DFT results

As measured, Ba5Nb4O15 (P-3m1) has a = 5.788, c = 11.778 Å (5H). With r2SCAN meta-GGA, we obtain for Ba5Nb4O15 [P-3m1] a length of lattice vector a of 5.812 angstrom and a c-axis lattice parameter of 11.826 angstrom.